First-principles data

According to DFT-r2SCAN, Al8 Ga1 Rh2 (C2/m, no. 12) has a maximum ρλ over the transport axes of 25.5 ×10⁻¹⁶ Ω m².
At the DFT-r2SCAN level, ZrFe5Ga7 (Imm2) shows a maximum ρλ over the transport axes of 21.5 ×10⁻¹⁶ Ω m² and a transport spin polarisation of 50 %.
At the DFT-r2SCAN level, Co2 Ge2 Yb1 (I4/mmm, no. 139) shows a maximum ρλ over the transport axes of 18.4 ×10⁻¹⁶ Ω m² and a transport spin polarisation of 9 %.
According to DFT-r2SCAN, RuRh2Ga4 (I4/mmm) has a maximum ρλ over the transport axes of 17.9 ×10⁻¹⁶ Ω m².